Calculated properties

Compound	Space group	Theory	Average volume per atom [Å3/atom]
Ti2N2O	#36	MACE-MPA-0+D3(BJ) (machine-learned potential)	16
ordered Sn0.75Ge0.25O2	#121	LDA	11